First-principles data

formula; system; theory; remark; result
dissociative ionization of gaseous CrOF₂ into CrOF + F⁺ + 2 e⁻ by electron impact; -; B2GP-PLYP-D3(BJ)//ωB97X-D3(BJ); "not checked against measurements; spin-contaminated"; Eth (thermochemical, 0 K) 22.33 eV
(0001) surface of β-Si₃N₄ bearing 6.0 NH₂ and 6.0 NH per square nanometer; band of the wag of SiH2 bonded to I and N (one mode per cell) at the reacting site after the step N-H* + SiH2I2 → N-SiH2I* + HI, in-plane cell area of 1.5 nm²; r2SCAN+rVV10; "such values missed their lab check in r2SCAN+rVV10; the product may have lower forms"; harmonic vibrational wavenumber ν̃ 851 cm⁻¹
amorphous In-Ga-Zn oxide (In:Ga:Zn = 3:2:1); "O atom (bonded to 2 In and 1 Ga; 3.89 Å from the defect) at an O vacancy holding one H (charge -1; as H on metal; the missing O was bonded to 3 In and 1 Ga; nearest metals Ga at 2.0 Å, In at 2.3 Å, In at 2.3 Å, In at 2.8 Å and Zn at 3.5 Å)"; r2SCAN meta-GGA; "such values missed their lab check; a learned potential made the glass; it may ionize in a larger cell; metals trap two of the electrons, and in HSE06 such forms are almost never as stable as charge +1; includes a lasting rearrangement of the glass"; "¹⁷O quadrupole coupling constant (C_Q) 4.72 MHz; EFG asymmetry parameter η 0.23"
H-covered Ge(111); "reaction Si2H6(g) + H* → SiH3* + SiH4(g) (exchange with a surface group; the molecule's Si atom gives one of its own H atoms to the leaving group, and takes the surface's) at a surface Ge atom, A = 1.25 nm² per surface cell"; rev-vdW-DF2//r2SCAN+rVV10; not checked against measurements; "E_ads of the unreacted molecule (negative = bound) -0.20 eV; reaction energy ΔE, separated reactants → separated products -0.44 eV; ΔE_rxn from the separated reactants to the adsorbed products, prior to desorption -0.59 eV; desorption energy E_des (gaseous product) 0.15 eV"
gaseous GeMe3Br; name: bromotrimethylgermane; r2SCAN-D4//ωB97X-D3(BJ); not checked against measurements; "IE_v 9.43 eV; AIE 9.16 eV"
gaseous SiMe2(SMe); name: (methanethiolato)dimethylsilicon; CCSD(T)//ωB97X-D3(BJ); not checked against measurements; "IE_v 7.10 eV; AIE 6.06 eV; vertical electron affinity EA_v 0.67 eV; adiabatic electron affinity 1.37 eV; vertical detachment energy (VDE) of the anion 2.04 eV"
normal Si-O bond near the interface of a-SiO₂ on a-InGaZnO₄; 0.1 Å into the amorphous InGaZnO4 from interface 2, total charge 0, reaction: Si-O + HF → Si-F + H-O; HISS; "one path at one site in one model; may include a change elsewhere in the stack; not checked against measurements"; "forward activation energy 1.41 eV; reverse barrier 1.15 eV; energy of the final state relative to the initial state 0.26 eV"
C₂H₆ adsorbed on the N-terminated (101̄1) surface of ε-TaN; -; detailed balance with unit sticking on rev-vdW-DF2; this method missed its lab check on binding energies; "log10 of the thermal desorption rate constant k_des in s⁻¹ at 200 °C 9.6; log10 of the thermal desorption rate constant k_des in s⁻¹ at 300 °C 10.6; log10 of the thermal desorption rate constant k_des in s⁻¹ at 400 °C 11.2"
gaseous MoCl2Br3; name: tribromodichloromolybdenum; CCSD(T)//ωB97X-D3(BJ); not checked against measurements; "vertical electron affinity EA_v 3.53 eV; adiabatic electron affinity 4.23 eV; vertical detachment energy (VDE) of the anion 4.24 eV"
gas-phase reaction [InCl2(NH2)]2 → 2 InCl2(NH2); -; a collision-limit estimate on ωB97M(2)//PBE0-D3(BJ); not checked against measurements; "upper-limit estimate of log10(k∞ / s⁻¹) at T = 200 °C -6.0; upper-limit estimate of log10(k∞ / s⁻¹) at T = 300 °C -1.3; upper-limit estimate of log10(k∞ / s⁻¹) at T = 400 °C 2.1"
reaction Cu(CH₃)* + H* → Cu* + CH₄* on Cu(111); -; harmonic transition-state theory on optB88-vdW//rev-vdW-DF2; "the same calculation in rev-vdW-DF2 missed its lab check on barriers; the saddle is only one stage's, and another may be higher; DFT didn't follow the whole path"; "log10 of the forward reaction rate per site in s⁻¹ at unit coverages and 200 °C 5.0; log10 of the forward reaction rate per site in s⁻¹ at unit coverages and 300 °C 6.5; log10 of the forward reaction rate per site in s⁻¹ at unit coverages and 400 °C 7.5; log10 of the site-normalized backward rate constant in s⁻¹ at unit coverages, 300 °C 0.4"
clean α-Al₂O₃(0001); "etch step (*Cl)2(*O)3AlCl → the surface without it + AlCl3(g) (AlCl3 leaving; once the site has reacted with 3 HCl), surface area of 1.37 nm² per cell"; r2SCAN+rVV10; "not checked against measurements; the products lie above the transition state; the saddle covers only part of the step"; "activation energy 2.45 eV; effective barrier including desorption, defined as the largest rise from any state to a later state 5.92 eV"
substrate-free HfO₂ film with a thickness of 6 cation layers, cut parallel to the (001) plane of the polar Pca21 crystal; polar direction c, 26 Å² surface cell with 1 H⁺ attached to the negative face and 1 Cl⁻ to the positive face; r2SCAN+rVV10; not checked against measurements; "deviation of the cation interplanar spacing d_1,2 from its bulk value (planes indexed from the surface with positive polarization charge) -6.6 %; deviation of the cation interplanar spacing d_2,3 from its bulk value (planes indexed from the surface with positive polarization charge) -1.0 %; deviation of the cation interplanar spacing d_3,4 from its bulk value (planes indexed from the surface with positive polarization charge) -0.7 %; deviation of the cation interplanar spacing d_4,5 from its bulk value (planes indexed from the surface with positive polarization charge) 0.4 %; deviation of the cation interplanar spacing d_5,6 from its bulk value (planes indexed from the surface with positive polarization charge) -1.3 %"
amorphous InGaZnO4 (cooled at 3 K/ps); "In atom (neighbours O at 2.08, 2.11, 2.17, 2.18, 2.33 and 2.51 Å; nearest metal Ga at 3.18 Å; 3.87 Å from the defect) at interstitial H (charge 0; as H on metal; nearest metals Zn at 1.7 Å, Zn at 1.8 Å, Ga at 2.9 Å, Zn at 3.4 Å and Zn at 3.5 Å)"; LAK on r2SCAN geometries; "a learned potential made the glass; the isotropic part lacks core polarization; this form is never the stable one in HSE06"; "¹¹⁵In hyperfine tensor average (Axx + Ayy + Azz)/3 -94.0 MHz; principal hyperfine parameter Aii of ¹¹⁵In (smallest in magnitude) -93.1 MHz; ¹¹⁵In HFCC (intermediate-magnitude principal component) -94.0 MHz; largest-magnitude principal value of the ¹¹⁵In hyperfine tensor -94.9 MHz"
gas-phase reaction Mg(NHMe)2 → Mg(NHMe) + NHMe; -; CCSD(T)//PBE0-D3(BJ); not checked against measurements; bond dissociation energy at 298 K (as an enthalpy) 312.7 kJ mol⁻¹
amorphous In-Ga-Zn oxide (In:Ga:Zn = 1:1:4); "O atom (neighbours Zn at 1.94 Å (which has 4 O), In at 2.07 Å (5 O), In at 2.11 Å (5 O); 2.54 Å from the defect) at interstitial H (charge -1; as H on metal; nearest metals Ga at 1.6 Å, In at 2.2 Å, Zn at 2.5 Å, In at 3.4 Å and Ga at 3.5 Å)"; LAK ΔSCF on r2SCAN geometries; "not checked against measurements; a learned potential made the glass; usually not the lowest form at this charge; includes a lasting rearrangement of the glass; without the cell's charged background, about 0.2 eV higher per unit of positive charge"; O 1s chemical shift in binding energy, referenced to the average of all O sites in the defect-free film -0.59 eV